{"compound": "rock-salt MgO", "system": "vacancy-Ti pair (V_O–Ti_Mg), charge -1, spin 3/2, about C4v symmetry, nucleus: Ti with 5 O at 2.23 to 2.36 Å, part of the defect and with the most spin", "method": "DD-PBE0 on HSE06 geometries", "remark": "transition-metal guests' couplings missed their lab check; the orbital term is left out, and may be large", "⁴⁷Ti anisotropic hyperfine coupling b (A∥ = a + 2b) [MHz]": 1.20}
{"compound": "cubic Y2O3", "space_group": "Ia-3", "system": "Ti on Y's site, charge 0, spin 1/2, on the Y site with 6 O at a mean 2.28 Å, about S6 symmetry, nucleus: Ti with 6 O at 2.14 to 2.16 Å, part of the defect and with the most spin", "method": "DD-PBE0 on HSE06 geometries", "remark": "transition-metal guests' couplings missed their lab check; the orbital term is left out, and may be large", "⁴⁷Ti anisotropic hyperfine coupling b (A∥ = a + 2b) [MHz]": -16.6}
{"compound": "HfO2", "space_group": "Pca21", "system": "Ti on Hf's site next to Zr on Hf's site, charge -2, spin 1, about C1 symmetry, nucleus: Ti with 7 O at 2.15 to 2.40 Å, part of the defect and with the most spin", "method": "DD-PBE0 on HSE06 geometries", "remark": "transition-metal guests' couplings missed their lab check; the electron may be partly the host's own; the orbital term is left out, and may be large", "⁴⁷Ti anisotropic hyperfine coupling b (A∥ = a + 2b) [MHz]": -1.87}
{"compound": "rutile TiO2", "space_group": "P42/mnm", "system": "Re on Ti's site, charge 0, spin 3/2, about D2h symmetry, nucleus: Ti with 6 O at 1.93 to 1.99 Å, 3.58 Å from the atom with the most spin, mean of 4 alike", "method": "HSE06", "remark": "hardly checked against measurements for such a metal; the orbital term is left out, and may be large", "⁴⁷Ti anisotropic hyperfine coupling b (A∥ = a + 2b) [MHz]": -0.21}
{"compound": "w-AlN", "system": "Ti-C pair (Ti_Al–C_N), charge -1, spin 1/2, about Cs symmetry, nucleus: Ti with 1 C at 1.93 Å and 3 N at 2.02 to 2.10 Å, part of the defect and with the most spin", "method": "r2SCAN on HSE06 geometries", "remark": "transition-metal guests' couplings missed their lab check; the orbital term is left out, and may be large; in a test radical the isotropic part was over 25% off the all-electron value", "⁴⁷Ti anisotropic hyperfine coupling b (A∥ = a + 2b) [MHz]": 13.8}
{"compound": "HfZrO4", "space_group": "Pc", "system": "Al on Hf's site next to Ti on Hf's site, polar orthorhombic phase, Hf and Zr in alternate (001) planes, charge -2, spin 1/2, about C1 symmetry, nucleus: Ti with 6 O at 1.98 to 2.19 Å, part of the defect and with the most spin", "method": "HSE06", "remark": "transition-metal guests' couplings missed their lab check; the orbital term is left out, and may be large", "⁴⁷Ti anisotropic hyperfine coupling b (A∥ = a + 2b) [MHz]": 16.3}
{"compound": "4H-CSi", "space_group": "P63mc", "system": "Ti-Si pair (Ti_Si–Si_C), 4H polytype, charge -1, spin 1/2, on the quasi-cubic site of C and the quasi-cubic site of Si, about Cs symmetry, nucleus: Ti with 4 C at 1.98 to 2.36 Å and 3 Si at 2.35 to 2.64 Å, part of the defect and with the most spin", "method": "r2SCAN on HSE06 geometries", "remark": "transition-metal guests' couplings missed their lab check; a mean over unlike nuclei or directions; the orbital term is left out, and may be large; in a test radical the isotropic part was over 25% off the all-electron value", "⁴⁷Ti anisotropic hyperfine coupling b (A∥ = a + 2b) [MHz]": 7.77}
{"compound": "hexagonal GeO2", "system": "substitutional Ti on the Ge site (Ti_Ge), charge +1, spin 1/2, about C1 symmetry, nucleus: Ti with 4 O at 1.76 to 1.99 Å, part of the defect, 1.99 Å from the atom with the most spin", "method": "r2SCAN on HSE06 geometries", "remark": "transition-metal guests' couplings missed their lab check; a lower, rearranged state exists; the orbital term is left out, and may be large; in a test radical the isotropic part was over 25% off the all-electron value", "⁴⁷Ti anisotropic hyperfine coupling b (A∥ = a + 2b) [MHz]": -0.29}